DFT results

rev-vdW-DF2 run on Bi3GaS3Te3 in Pm finished: calculated minimum direct band gap = 0.529 eV
B3PW91 run on MgZn7S7Se in P3m1 finished: calculated minimum direct band gap = 3.276 eV, median energy of optical transitions = 7.772 eV
HSE06@PBE run on W4S3Se5 in Pm, -1.6% biaxial strain in the (001) plane finished: calculated minimum direct band gap = 1.631 eV
HSE06+D3(BJ) run on BiSbP2Te6 in Cm, -4.5% (100) biaxial strain (remark: doubtful) finished: calculated minimum direct band gap = 0.478 eV
PBEsol+D3 run on zinc-blende magnesium selenide in F-43m finished: calculated minimum direct band gap = 2.719 eV [experiment: band gap = 4.05 eV (zinc blende, 300 K)]
HSE03 run on Rb3TaS4 in I-43m, in the unit cell of Rb3TaSe4 finished: calculated minimum direct band gap = 3.352 eV
evGW@r2SCAN run on PtSeO4 in Cmcm, under an applied pressure of 7.5 GPa finished: calculated minimum direct band gap = 2.022 eV
mBJ run on LaBiO3 in C2/m finished: calculated minimum direct band gap = 3.928 eV